Calculations on a surface Ni atom (bonded to 6 Al and 4 Ni, and to Cl and Ga of the adsorbate; 0.1 Å below the adsorbate-free surface's top heavy atom) beside reacted GaCl3 (split into Cl2Ga (on Al and Ni) and Cl (on Al and Ni)) on NiAl(110) (clean surface) (surface coverage 1.08 nm⁻²) with PBEsol ΔSCF on r2SCAN+rVV10 geometries (remark: its lab check passed, but had no case like this; other products may be lower) yield a Ni 2p3/2 BE (vs. EF, one-point calibration to experiment) of 852.54 eV and a ΔBE(Ni 2p3/2) vs. the substrate peak of -0.33 eV.
Calculations on a surface Ni atom (bonded to 3 Si, and to N of the adsorbate; level with the adsorbate-free surface's top heavy atom) beside intact adsorbed NO on pristine NiSi(010) in the Pnma setting with b as the smallest lattice parameter (surface coverage 0.89 nm⁻²) with r2SCAN ΔSCF on r2SCAN+rVV10 geometries (remark: its lab check passed, but had no case like this; the thin slab distorts; the surface is metastable, as it has a lower form; its calibration, in a metal, may not carry over; at best metastable, as a reacted form is lower) yield a Ni 2p3/2 BE (vs. EF, one-point calibration to experiment) of 852.69 eV.